compound	space group	method	result
La$_7$GeN$_5$	Cmcm, orthorhombic	r2SCAN	g(E$_F$) 0.31 per eV per atom
Ba2In2O5	Pmm2	r2SCAN	number of 2p electrons per oxygen atom in filled states 5.1; mean energy of the filled oxygen 2p states measured from the valence band edge -1.96 eV